| Formula | Case | Theory | Remark | Result |
|---|---|---|---|---|
| iridium incorporated at one Si lattice site 1.5 Å beneath the IrSi(011) surface (Si-terminated) | shortest axis b, longest axis c | r2SCAN+rVV10 on rescaled rev-vdW-DF2 geometries | the same calculation in rev-vdW-DF2 missed its lab check on pure metals; a whole plane shifted sideways, so it may depend on the slab's size; reference state: a whole plane shifted sideways, so it may depend on the slab's size | segregation energy (from the like site 4.5 Å deep, negative if this site is favored) -0.49 eV |
| uncovered (100) face of Si₀.₅Ge₀.₅, reconstructed into asymmetric dimers with primitive (2×2) periodicity | C atom (bonded to H and 2 C; one of 5 alike) of intact adsorbed aniline, adsorbate coverage of 0.82 per nm² | HSE06 ΔSCF on r2SCAN+rVV10 geometries | one random arrangement of the alloy; less sure, as electrons probably drifted into a level that the hole pulls down | core-level C 1s binding energy (from the vacuum level of the adsorbate-free surface, calibrated to one measured line) 290.13 eV |